anatase-phase TiO₂ in which 1 Al and 1 P replace Ti atoms in a cell of 16 formula units, lowest arrangement found, stress-free, space group P1, the ideal anatase cell's axes a ≤ b; r²SCAN+rVV10 (remark: not checked against measurements); cell parameter a 3.714 Å; b-axis length 3.795 Å; lattice parameter c 9.618 Å; V/f.u. 33.89 Å^3; largest deviation of α, β or γ from 90° 0.3 deg
a-InGaZnO₄ obtained at a quenching rate of 3 K ps⁻¹, O atom (bonded to 1 In and 2 Ga; 3.25 Å from the defect) at an O vacancy (charge 0; the missing O was bonded to 2 In and 1 Zn; nearest metals Zn at 1.6 Å, In at 1.9 Å, In at 1.9 Å, Ga at 3.3 Å and Zn at 3.6 Å); LAK on r²SCAN geometries (remark: such values missed their lab check; a learned potential made the glass); ¹⁷O quadrupole coupling C_Q (eQV_zz/h) 4.72 MHz
hydrolytic cleavage of the gallium–phosphorus bond of the GaP model compound Ga(OH)₂(H₂O)-PH₂ by H₃O⁺ in aqueous acid, 6 further explicit waters, etchant at 1 mol/L, hydrolysis; LC-ωPBE-D3(BJ)/SMD//B3LYP-D4 (remark: this method missed its lab check; in ωB97M-V/SMD it lies below a neighboring minimum, so is no barrier from that side; includes the metal's uptake of water; the metal may hold too few waters); G(TS2) − G(separated reactants) for the Ga–P bond-breaking step at 25 °C -14.8 kJ/mol
Si in Fd-3m, periodically ordered alloy containing 1 Al_Si per 16 Si lattice sites, neutral Si15Al cell of symmetry F-43m, in tension along [111], other stresses relaxed; r2SCAN; transverse strain along [1-10] at 15% tensile strain -2.2 %; transverse strain along [1-10] at 17.5% tensile strain -2.3 %; transverse strain along [1-10] at 18.8% tensile strain -2.4 %; transverse strain along [1-10] at 20% tensile strain -2.5 %; transverse strain along [1-10] at 21.2% tensile strain -2.6 %; transverse strain along [1-10] at 22.5% tensile strain -2.6 %
(Ge)(O)(Si)Si• center plus F near the interface between HfO₂/SiO₂ and Si₀.₇₅Ge₀.₂₅(001) epitaxially strained to Si, 0.6 Å into the Si0.75Ge0.25 from interface 1, the upper (001) face of Si0.75Ge0.25 against SiO2; r2SCAN (remark: one site in one model; the site was built around H, so may be tight; a lower structure may be missing; not checked against measurements); binding energy (positive if bound) relative to interstitial F 6.5 Å into the Si0.75Ge0.25 (Fermi level at the VBM of Si0.75Ge0.25) 3.07 eV; binding energy (positive if bound) relative to interstitial F 6.5 Å into the Si0.75Ge0.25 (Fermi level at mid-gap of Si0.75Ge0.25) 3.35 eV; binding energy (positive if bound) relative to interstitial F 6.5 Å into the Si0.75Ge0.25 (Fermi level at the CBM of Si0.75Ge0.25) 3.29 eV
NiCl₂(10-14) with an extra NiCl₂ formula unit, added Ni atom (originally bonded to 4 Cl) carrying 1 hfac (the surface has 1 Cl fewer), 1.44 nm² cell; r²SCAN+rVV10; Ni Bader charge 1.21 e; total Bader charge of the ligands -0.68 e; outward displacement of the Ni atom 0.57 Å; bond length from the Ni atom to its nearest bonded surface atom 2.19 Å; number of unbroken bonds between the Ni atom and the surface 2
adsorbed cyclo-C(CH₃)CH₂CH₂CH₂CH on the (111) surface of platinum; RPBE//rev-vdW-DF2 (remark: the same calculation in rev-vdW-DF2 missed its lab check); adsorbate binding energy (negative = attractive) -0.01 eV; formation energy with CH₄(g) and H₂(g) as reference states 5.96 eV
Ti(NH₂)(HI)I adsorbed on the N/Ti-terminated TiN(100) surface; optB88-vdW//rev-vdW-DF2 (remark: the same calculation in rev-vdW-DF2 missed its lab check; some starts fell apart, so it may be short-lived); ΔE_f [Ti(s), HI(g), NH₃(g), H₂(g) reference] -3.72 eV
wurtzite AlN, chlorine in an interstitial position, charge +1; r2SCAN; Cl–N distance to the 2nd nearest N atom 2.25 Å; bond-stretching force constant between chlorine and its 2nd closest nitrogen atom 4.7 eV/Å²
Rh in Fm-3m, free-standing 0.67 nm thick (110) film, 5 atomic layers, with 9.8 F atoms/nm² adsorbed in an ordered layer on the top face; RPBE on rescaled r²SCAN geometries (remark: this method missed its lab check on elements' work functions); mean work function φ (upper and lower surfaces) 5.74 eV
self-trapped-hole peroxide state (q = +2) in a-In-Ga-Zn-O with In:Ga:Zn = 10:1:1, on atoms within a few Å of an O site at the top of the valence band, originally bonded to Ga at 1.89 Å, In at 2.10 Å, In at 2.25 Å, In at 2.38 Å; r2SCAN (remark: a learned potential made the glass; not checked against measurements, and a related check on crystals missed; a single hole may be bound too weakly; one site in one model; includes a lasting rearrangement of the glass); transition level ε(+2/+1) measured down from the CBM 0.84 eV; transition level ε(+2/+1) measured from the VBM 0.29 eV
a free-standing (112) film of 2 cation layers cut from anatase (I41/amd) TiO2, bare; HSE06 on r²SCAN+rVV10 geometries (remark: not checked against measurements; these methods wrongly put other TiO2 phases below rutile); parent-crystal energy referenced to the bulk P42/mnm rutile phase -91.7 meV per cation
antipolar orthorhombic (Pbca) ZrO2 with Ge on 12.5% of the cation sites, with the dopants filling adjacent cation planes in turn, normal to the polar phase's c axis, stress-free, Zr28Ge4O64 cell; PBEsol (remark: not checked against measurements); calculated electronic band gap (counting any defect levels) 3.22 eV
alpha-quartz SiO2 in P3221, C on Si's site next to Hf on Si's site, charge 0, atom: C with 4 O at 1.36 to 1.41 Å, part of the defect; PBEsol ΔSCF on r²SCAN geometries (remark: such values missed their lab check); C 1s core-level binding energy shift relative to substitutional C on the Si site in charge state 0 -0.53 eV
WS₂ (3 layers, stacking AbA/CaC/AbA), sites lettered from the bottom, anions in capitals, doped by two symmetric gates, carriers at 300 K, atoms held fixed; r²SCAN+rVV10 (remark: not checked against measurements); share of the doped holes in layer 1 from the bottom at p_2D = 3×10¹³ cm⁻² 0.26; share of the doped holes in layer 2 from the bottom at p_2D = 3×10¹³ cm⁻² 0.47; share of the doped holes in layer 3 from the bottom at p_2D = 3×10¹³ cm⁻² 0.26; share of the doped holes in layer 1 from the bottom at p_2D = 1×10¹³ cm⁻² 0.24; share of the doped holes in layer 2 from the bottom at p_2D = 1×10¹³ cm⁻² 0.52; share of the doped holes in layer 3 from the bottom at p_2D = 1×10¹³ cm⁻² 0.24
near-interface V_O at the cation-terminated In₀.₅Ga₀.₅As(001)/Al₂O₃ interface, 0.8 Å into the amorphous Al2O3 from interface 2, the lower cation-terminated (001) face of In0.5Ga0.5As against Al2O3, at a site bonded to 1 Al + 1 Ga + 1 In; HSE06 (remark: one site in one model; includes a wider rearrangement of the stack; a lower structure may be missing; this method missed its lab check); E(+2/0) − E_V, with E_V of In₀.₅Ga₀.₅As 0.05 eV; E_C − E_t (+2/0, In₀.₅Ga₀.₅As) 0.47 eV; E_t − E_v (+2/0), a-Al₂O₃ 2.02 eV; E_C − E_t (+2/0, a-Al₂O₃) 3.42 eV
HF-mediated Si–N bond cleavage in the Si(OH)₂F-NHSiH₃ cluster model of SiN_x in water, 3 further explicit waters, etchant at 1 mol/L, associative path; r²SCAN-D4/SMD//B3LYP-D4 (remark: this method missed its lab check; ωB97M-V's Si-N barriers are far below those from measured etch rates); effective activation Gibbs energy at 25 °C (maximum rise above the lowest preceding minimum, reactants included) 33.2 kJ/mol; common logarithm of the transition-state theory (TST) rate per bond per second in 1 molar etchant at 25 °C 7.0
gas-phase reaction YBr3 + H2O → YBr2(OH) + HBr; r²SCAN-D4//PBE0-D3(BJ) (remark: not checked against measurements); enthalpy of reaction at 298 K 38.5 kJ/mol
gas-phase dissociative ionization e⁻ + GeCl2(NHMe2) → GeCl2⁺ + HNMe2 + 2 e⁻; PBE0-D3(BJ)//ωB97X-D3(BJ) (remark: not checked against measurements); thermochemical threshold at 0 K 11.20 eV
bixbyite In2O3 in Ia-3, interstitial C, in the lowest form on its migration path; HSE06 (remark: a rival form or path lies close; not checked against measurements); trace of the relaxation volume tensor for q = +4, E_F at the VBM 21.9 Å^3; relaxation volume ΔV_rel of the +4 charge state, Fermi energy at the conduction band edge 45.7 Å^3
Mg-substituted InP (F-43m, 3.12% Mg occupancy on the In site, 6.1×10²⁰ cm⁻³), periodic array of neutral dopants, at the undoped r2SCAN+rVV10 lattice; r2SCAN (remark: not checked against measurements); mean lattice strain Δa/a on cell relaxation -0.075 %; fractional lattice constant change divided by dopant number density -1.23 Å^3; calculated bandgap variation arising from impurity-induced lattice strain alone 0.013 eV
4H-SiC, boron in an interstitial position, 4H polytype, charge +2, spin 1/2, about C3v symmetry, nucleus: Si with 4 C at 1.87 to 2.02 Å, 3.67 Å from the atom with the most spin, mean of 3 alike; DD-PBE0 on HSE06 geometries; net spin within the atom's Voronoi cell 0.018 electrons
Al(CH₃)₂Cl₂ on Al-terminated RuAl(100); rev-vdW-DF2; net Bader charge of the adsorbate -1.24 e; ΔWF on adsorption, 1.07 nm² per adsorbate 0.38 eV; ω_max of the adsorbate (harmonic) 3013 cm⁻¹
wurtzite Al₀.₈₃Sc₀.₁₇N doped with 2.08% Gd on the cation sites, stress-free, one quasi-random Al39Sc8GdN48 cell; PBEsol (remark: the same calculation in r2SCAN+rVV10 missed its lab check); thickness-extensional coupling factor squared, k_t² 13.3 %
wurtzite AlN doped with 50% Er on the cation sites, stress-free, one quasi-random Al24Er24N48 cell; r2SCAN; static dielectric tensor component ε_11 = ε_22 at constant strain (3 ∥ c) 10.67; static k value along c at fixed strain 14.82
α-Al₂O₃ in R-3c, cadmium substituting for aluminum, in its lowest form at each charge; HSE06 (remark: the supercell may bias an open shell's anisotropy; not checked against measurements); ε(0/-1) − E_VBM at ΔV/V = -1.5% (hydrostatic) 1.340 eV; ε(0/-1) − E_VBM at ΔV/V = +1.5% (hydrostatic) 1.275 eV; CTL (0/-1) referenced to the valence band edge, -2% in-plane biaxial strain on (001) 1.381 eV; CTL (0/-1) referenced to the valence band edge, +2% in-plane biaxial strain on (001) 1.044 eV; (0/-1) charge transition level above the VBM at -1% strain under uniaxial stress along [100], most favorable defect orientation 1.342 eV; (0/-1) charge transition level above the VBM at +1% strain under uniaxial stress along [100], most favorable defect orientation 1.283 eV
gas-phase ion-pair formation e⁻ + ZnEt(nBu) → ZnEt⁻ + nBu⁺ (rearranged) + e⁻; ωB97M-V//ωB97X-D3(BJ) (remark: not checked against measurements); thermochemical threshold at 0 K 9.05 eV
gaseous Mn(iPr-amd), name: (N,N'-diisopropylacetamidinato)manganese; ωB97X-D3(BJ); energy of zero-point vibrations 6.676 eV
the asymmetric 21.8° grain boundary (1 -5 3)/(1 -17 5) (Σ21) in CsCl-type NiAl; r2SCAN (remark: not checked against measurements; may depend on the cell's size); grain boundary energy 1.35 J/m^2
the gas-phase reaction SiBr4 + H2S → SiBr3(SH) + HBr; transition-state theory on ωB97M-V//PBE0-D3(BJ) (remark: not checked against measurements; the barrier from the reactants' complex may be much higher); log10 of the reaction frequency per molecule (s⁻¹) in 100 Pa of co-reactant at 200 °C -13.6; log10 of the reaction frequency per molecule (s⁻¹) in 100 Pa of co-reactant at 300 °C -10.7; log10 of the reaction frequency per molecule (s⁻¹) in 100 Pa of co-reactant at 400 °C -8.6
gaseous TiCl4(OH2)⁻, doublet, anion of: aquatetrachlorotitanium; ωB97X-D3(BJ); maximum Cl–Ti–O valence angle 174 deg
gas-phase reaction SnMe2(NMe2)2 → SnMe(NMe2)2 + Me; a collision-limit estimate on r²SCAN-D4//PBE0-D3(BJ) (remark: not checked against measurements); log10 of an upper bound on the high-pressure rate constant in s⁻¹ at 200 °C -6.8; log10 of an upper bound on the high-pressure rate constant in s⁻¹ at 300 °C -2.4; log10 of an upper bound on the high-pressure rate constant in s⁻¹ at 400 °C 0.7